Computed values

Within PBEsol, the band of the bend of OH bonded to Si (mixed with the Si-O stretch of OH bonded to Si; motion of the slab's own bonds; the 3rd highest in wavenumber of 3 such; 2 modes per cell) at the reacting site before the step Hf-O-H* + HfCl4 → Hf-O-HfCl3* + HCl (earlier: HfCl4 binds at O-H and loses Cl as HCl, then H2O replaces the grafted group's Cl with OH, releasing HCl (three times)) on hydroxylated (101) face of α-cristobalite SiO2 with 4.9 OH nm⁻² present as single silanols (cell area 1.6 nm²) (remark: such values missed their lab check in r2SCAN+rVV10) is found to have a harmonic wavenumber (intensity-weighted mean) of 876 cm-1.
Within PBEsol, the band of the Hf-O stretch of O bonded to three Hf and Si (one mode per cell) at the reacting site after the step O-H* + Si(nPr)Cl3 → O-Si(nPr)Cl2* + HCl on hydroxylated monoclinic HfO2(-111), with 2.3 terminal OH and 2.3 bridging OH per nm² (1.3 nm² cell) (remark: such values missed their lab check in r2SCAN+rVV10; the product may have lower forms; less sure, as it couples to atoms that were held) is found to have a harmonic wavenumber of 436 cm-1.
Within PBEsol, the band of the antisymmetric deformation of CH3 bonded to N (2 modes per cell) at the reacting site after the step NMe2* → MeN=CH2* + H* (earlier: NMe2 is adsorbed alone) on bare Mo(110) (1.1 nm² cell) (remark: such values missed their lab check in r2SCAN+rVV10; the product may have lower forms) is found to have a harmonic wavenumber (intensity-weighted mean) of 1400 cm-1.
Within PBEsol at r2SCAN's lattice, Fe on Ga's site next to interstitial Be in wurtzite GaN in P63mc (charge 0, Cs symmetry, local vibrational mode: the 2nd highest of 4 found about its light atoms) (remark: may lie within the host's longitudinal optical band) is found to have a harmonic wavenumber of 754 cm-1.
The band of the C-C stretch of CH bonded to two C and Hf (mixed with the bend of CH bonded to two C and Hf; C-C stretch of CH3 bonded to C; the 3rd highest in wavenumber of 3 such; one mode per cell) at the reacting site after the step Si-H* + Hf(MeCp)2Me(OMe) → Si-Hf(MeCp)2(OMe)* + CH4 on Si(100)-(2×1), with one H on each dimer atom (1.2 nm² cell) was studied in r2SCAN+rVV10 (remark: the product may have lower forms), where its harmonic wavenumber equals 1264 cm-1 and its harmonic wavenumber with D in place of H equals 1218 cm-1.
Within rev-vdW-DF2, the band of the Mo-O stretch of O bonded to Al and Mo (one mode per cell) at the reacting site after the step O-MoCl4* + H2O → O-MoCl3(OH)* + HCl (earlier: MoCl5 binds at O-H and loses Cl as HCl) on α-Al2O3(0001) (hydroxylated, bridging OH: 15.3 nm⁻²) (cell area 1.4 nm²) (remark: such values missed their lab check in r2SCAN+rVV10; the product may have lower forms) is found to have a harmonic wavenumber of 865 cm-1.
The band of the symmetric Mo-O stretch of O bonded to Ir and Mo (one mode per cell) at the reacting site after the step MoO2Cl2 → MoO2Cl* + Cl* on bare Ir(111) (1.0 nm² cell) was studied in PBEsol (remark: such values missed their lab check in r2SCAN+rVV10; the product may have lower forms), where its harmonic wavenumber equals 797 cm-1.
The band of the bend of OH bonded to Ga (one mode per cell) at the reacting site after the step O-SiH2(NHtBu)* + H2O → O-SiH2(OH)* + tBuNH2 (earlier: SiH2(NHtBu)2 binds at O-H and loses NHtBu as tBuNH2) on a-InGaZnO4 (6.9 OH/nm²) (cell area 1.2 nm²) was studied in PBEsol (remark: such values missed their lab check in r2SCAN+rVV10; one small patch, and a learned potential made the glass; the product may have lower forms), where its harmonic wavenumber equals 840 cm-1.
The band of the twist of CH2 bonded to N and Ru (mixed with the rock of CH2 bonded to N and Ru; rock of CH3 bonded to N; one mode per cell) at the reacting site after the step NMe2* → MeN=CH2* + H* (earlier: NMe2 is adsorbed alone) on clean Ru(0001) (cell area 1.0 nm²) was studied in r2SCAN+rVV10 (remark: such values missed their lab check in r2SCAN+rVV10; the product may have lower forms), where its harmonic wavenumber equals 1150 cm-1 and its harmonic wavenumber with D in place of H equals 915 cm-1.
The band of the antisymmetric deformation of CH3 bonded to O (4 modes per cell) at the reacting site after the step N-H* + Si(nPr)(OMe)3 → N-Si(nPr)(OMe)2* + MeOH on β-Si3N4(0001) with 6.0 NH2 and 6.0 NH per nm² (1.5 nm² cell) was studied in PBEsol (remark: such values missed their lab check in r2SCAN+rVV10; the product may have lower forms), where its harmonic wavenumber (intensity-weighted mean) equals 1422 cm-1.
Within r2SCAN, antisite phosphorus on the indium sublattice paired with antisite phosphorus on the indium sublattice (P_In–P_In) in zinc-blende InP in F-43m (charge -2, C1 symmetry, local vibrational mode: the 5th highest of 10 found about its light atoms) (remark: further local modes may be missing) is found to have a harmonic wavenumber of 370 cm-1.
The band of the antisymmetric C-H stretch of CH3 bonded to N (mixed with the C-H stretch of CH3 bonded to N; the 3rd highest in wavenumber of 3 such; 2 modes per cell) at the reacting site after the step Hf(NMe2)4 → Hf(NMe2)3* + NMe2* on bare AlN(10-10) (0.9 nm² cell) was studied in rev-vdW-DF2 (remark: the product may have lower forms), where its harmonic wavenumber (intensity-weighted mean) equals 2865 cm-1.
Within HSE06, substitutional molybdenum on the tungsten site paired with substitutional carbon on the sulfur site (Mo_W–C_S) in 2H-WS2 in P6_3/mmc (2H polytype, at the measured lattice, charge 0, Cs symmetry, local vibrational mode: the 2nd highest of 5) is found to have a harmonic wavenumber of 652 cm-1.
Within PBEsol at r2SCAN's lattice, substitutional tin on the gallium site paired with substitutional boron on the gallium site (Sn_Ga–B_Ga) in zinc-blende GaAs in F-43m (charge +1, Cs symmetry, local vibrational mode: the 3rd highest of 3) is found to have a harmonic wavenumber (64-site cell, one k-point) of 476 cm-1.
Within RPBE, substitutional carbon on the sulfur site paired with substitutional carbon on the sulfur site (C_S–C_S) in molybdenite (MoS2) in P6_3/mmc (2H polytype, at the measured lattice, charge -1, D3h symmetry, local vibrational mode: the highest of 5, shared by the defect's C and C) is found to have a harmonic wavenumber of 687 cm-1.
Within r2SCAN+rVV10, the band of the symmetric Co-Cl stretch of Cl bonded to three Co (mixed with the motion of the slab's own bonds; Mo-Cl stretch of Cl bonded to two Co and Mo; one mode per cell) at the reacting site after the step MoCl5 → MoCl4* + Cl* on clean Co(0001) (cell area 0.8 nm²) (remark: such values missed their lab check in r2SCAN+rVV10; the product may have lower forms) is found to have a harmonic wavenumber of 318 cm-1.
Within r2SCAN, substitutional nitrogen on the oxygen site paired with substitutional aluminum on the scandium site (N_O–Al_Sc) in cubic Sc2O3 in Ia-3 (charge +4, C1 symmetry, local vibrational mode: the 4th highest of 6 found about its light atoms, mainly a stretch of O-Al) (remark: its lab check passed, but had no case like this) is found to have a harmonic wavenumber of 805 cm-1 and a harmonic wavenumber (¹⁸O in place of ¹⁶O at an O 1.74 Å from the defect's Al) of 779 cm-1.
Within r2SCAN+rVV10, the band of the bend of OH bonded to Hf and Zr (mixed with the Hf-O stretch of OH bonded to Hf and Zr; the lower in wavenumber of 2 such; one mode per cell) at the reacting site after the step O-H* + HfCl4 → O-HfCl3* + HCl on hydroxylated m-ZrO2(-111) surface at a bridging OH coverage of 4.5 nm⁻² (cell area 1.3 nm²) (remark: such values missed their lab check in r2SCAN+rVV10; the product may have lower forms) is found to have a harmonic wavenumber of 486 cm-1.